DFT-HSE06 predicts that N_O with added H near the a-SiO2/a-InGaZnO4 interface (within non-crystalline SiO2, 1.3 Å from interface no. 1) (remark: one site in one model; the passivant doesn't stay bonded at the defect; this method missed its lab check) has a (+1/0) charge transition level above the a-InGaZnO4 VBM of 0.46 eV.